Simulation summary

formula; space group; case; functional; remark; result
reaction MoO2I2(g) + Si2H6(g) → Mo(s) + 2 SiO(g) + 3 H2(g) + 2 I(g); -; -; optB88-vdW//rev-vdW-DF2; this method missed its lab check, putting depositions too far uphill; "electronic contribution to the reaction energy 5.39 eV; reaction free energy at 200 °C with each gas at 1 bar 2.48 eV; reaction free energy at 300 °C with each gas at 1 bar 1.91 eV; reaction free energy at 400 °C with each gas at 1 bar 1.34 eV"
Si–N bond cleavage in SiH2(NH2)–NHSiH3 (cluster model of H-rich nitride or polysilazane) by HF with H3O⁺ in aqueous solution; -; reactants plus 3 explicit H2O, preformed etchant complex conc. 1 M, associative mechanism; LC-ωPBE-D3(BJ)/SMD//B3LYP-D4; this method missed its lab check; "ΔG of adduct intermediate IM4 with respect to the separate reactants at 25 °C -81.1 kJ mol⁻¹; relative free energy of the product complex (PC) at 25 °C, with the sum of the isolated reactants set to zero -112.5 kJ mol⁻¹"
reaction H2O* + O* → 2 OH* on Si-terminated C49-TiSi2(021) (axes a < c < b); -; -; r2SCAN+rVV10//rev-vdW-DF2; "the same calculation in rev-vdW-DF2 missed its lab check; the top lies below the separated reactants or products"; ΔE‡ from the separately adsorbed reactants -0.03 eV
polar o-phase ZrO2:Ge (12.5% of cations) with the Ge atoms clustered on neighbouring sites; -; stress-free Zr28Ge4O64 cell, monodomain, 1 = long axis, 3 = polarization direction with fluorite as the nonpolar reference; r2SCAN+rVV10; -; "e33^clamped-ion 0.50 C/m2; e33, ionic part -2.49 C/m2; clamped-ion elastic stiffness constant c33 439 GPa"
fcc Cu(111) / D513 Ni2Al3(11-20) junction; -; bottom-to-top order, commensurate at 12:2 surface unit cells, ≤2.8% strain, close-packed directions aligned; PBEsol + Landauer transport; "the same calculation in r2SCAN missed its lab check on sharp joins of pure metals; an idealized interface"; "specific resistance 0.704 fΩ m²; average reflection probability R for electrons incident from the lower Cu side 54.8 %; R̄ for electrons incident from the upper Ni2Al3 16.0 %; Landauer conductance per unit area 0.5031 ×10¹⁵ S/m²"
wurtzite BeO; P6_3mc; phosphorus on the beryllium site (P_Be), 1×10²⁰ cm⁻³ of defects in the +3 charge state, neglecting phonon-carrier scattering; r2SCAN + T-matrix and Boltzmann transport; "this method missed its lab check on dopants that give free carriers; the defect's scattering is probably a little low"; "⟨τph-def⁻¹⟩ at 3 THz 1.1 ns⁻¹; ⟨τph-def⁻¹⟩ at 4 THz 4.4 ns⁻¹; ⟨τph-def⁻¹⟩ at 6 THz 51 ns⁻¹; ⟨τph-def⁻¹⟩ at 8 THz 260 ns⁻¹; ⟨τph-def⁻¹⟩ at 12 THz 190 ns⁻¹; ⟨τph-def⁻¹⟩ at 16 THz 190 ns⁻¹"
PbH3 → PbH2 + H (gas phase); -; -; PBE0-D3(BJ)//ωB97X-D3(BJ); not checked against measurements; BDE(0 K) 1.33 eV
the B20 CoSi(001) / about 10 Å of melt-quenched TiN / B20 CoSi(001) junction; -; mean of 3 small samples, listed from the bottom up, close-packed rows parallel; r2SCAN + Landauer transport; "this method missed its lab check on sharp joins of pure metals; a learned potential made the glass; the film is partly ordered; sensitive to the cell, as the crystal has few channels"; specific resistance 89.2 fΩ m²
clean α-Al2O3(0001) surface; -; "Zn atom (in C2H5Zn; bonded to C, and to 3 O of the surface) of reacted ZnEt2 (split into C2H5Zn (on O) and C2H5 (on Al)), 0.73 nm⁻² coverage"; r2SCAN ΔSCF on r2SCAN+rVV10 geometries; "its lab check passed, but had no case like this; its calibration, in a metal, may not carry over; other products may be lower"; Zn 2p3/2 binding energy (referenced to the vacuum level of the adsorbate-free surface, calibrated to one measured line) 1026.68 eV
SiCl2CH3* → CH3* + SiCl2* step on ruthenium/silicon-terminated CsCl-type RuSi(110); -; -; optB88-vdW//rev-vdW-DF2; not checked against measurements; ΔE of reaction with adsorbates at infinite separation 0.85 eV
WN; Pm-3m; hydrogen trapped by the tungsten vacancy, H coordinated to 3 W, host N in off-lattice positions, vacancy formation energy included, H referenced to H2 gas and removed W to elemental W; r²SCAN; not checked against measurements; "energy of solution ΔE_sol (ZPE not included) 3.40 eV; dissolution energy including zero-point vibrational energy 3.45 eV"
HCOOH(ads) on Rh(111); -; -; RPBE//rev-vdW-DF2; "the same calculation in rev-vdW-DF2 missed its lab check; some starts fell apart, so it may be short-lived"; "surface binding energy of the adsorbate, Eb (negative if bound) -0.09 eV; ΔEf (vs. H2O(g), CH4(g), H2(g)) 2.05 eV"
MgCl2(10-14); -; reaction Mg* + Cl* + HNMe2(g) → Mg(NMe2)* + HCl(g) at a top Mg atom (originally bonded to 5 Cl), 1.56 nm² cell; rev-vdW-DF2//r2SCAN+rVV10; not checked against measurements; reaction energy ΔE for taking up the ligand 1.04 eV
Hf0.5Zr0.5O2:Sr (Pca2₁, 6.25% cation-site substitution, 3.12% of O sites vacant for charge balance); -; cell and ions relaxed to zero stress, single Hf15Zr15Sr2O62 SQS cell; GGA-PBEsol; not checked against measurements; calculated energy gap (counting any defect levels) 3.6 eV
isolated neutral K–Rh atom pair; -; lowest-energy electronic solution found, vs. two non-interacting atoms; scalar-relativistic Hartree-Fock; not checked against measurements; "interatomic potential energy U(r) at r = 1.2 Å 49.91 eV; interatomic potential energy U(r) at r = 1.3 Å 33.17 eV; interatomic potential energy U(r) at r = 1.4 Å 22.15 eV; interatomic potential energy U(r) at r = 1.5 Å 14.93 eV; interatomic potential energy U(r) at r = 1.6 Å 10.30 eV; interatomic potential energy U(r) at r = 1.8 Å 5.525 eV"
AlN in the flat-layer P6_3/mmc-type hexagonal structure (planarity imposed), with Ca on 4.17% and Zr on 4.17% of cation sites; -; cell and ions relaxed to zero stress, single Al44Ca2Zr2N48 SQS cell; HSE06 on r2SCAN+rVV10 geometries; this method missed its lab check; calculated energy gap (counting any defect levels) 3.7 eV